| Formula | Space group | System | Theory | Remark | Formation energy E_f [eV] |
|---|---|---|---|---|---|
| ordered Sc0.5Al0.5N | #10 | neutral V_Sc defect (site 1 of 2), 24-atom simulation cell, with respect to the elemental phases | DFT (LDA) | doubtful: it includes the strain energy of another functional's geometry | 9.51 |
| ZnLiCl3 | - | neutral V_Cl defect (4-fold site) in a sheet, 40-atom simulation cell, with respect to the elemental phases | r2SCAN+rVV10 | - | 4.14 |
| MnCaGe2O7 | #5 | neutral V_O defect (site 2 of 4), 33-atom simulation cell, with respect to the elemental phases | DFT-HSE06 | - | 2.65 |
| SrNi6P2 | P4/mmm | neutral Ni interstitial, 36-atom cell, from the pure elements | r2SCAN+rVV10 | doubtful: it includes the strain energy of another functional's geometry | 1.40 |
| MgPb2SnSe4 | P-1 | neutral Se vacancy (next to 2 Mg, 3 Pb and 1 Sn), 32-atom cell, from the pure elements | DFT-PBEsol | - | 2.35 |
| AlNi2Ti | #194 | neutral Ni_Ti defect, 32-atom simulation cell, with respect to the elemental phases | DFT (LDA) | doubtful: it includes the strain energy of another functional's geometry | 2.07 |
| zinc-blende ZnPo | - | neutral V_Po defect, supercell size: 32 atoms, chemical potential limit: Zn-rich | DFT (LDA) | doubtful | 2.44 |
| NiGeP3 | #9 | neutral V_Ni defect, 30-atom simulation cell, with respect to the elemental phases | r2SCAN+rVV10 | - | 2.10 |